{"formula": "wurtzite Si0.5Ge0.5", "sg": "P63mc, #186", "case": "(11-20) facet, 7.8 Å layer with hydrogen surface passivation", "xc": "DFT (PBEsol)", "distance between the slab's top and bottom atomic planes, not counting H [Å]": 5.819, "shortest distance between non-H atoms [Å]": 2.389}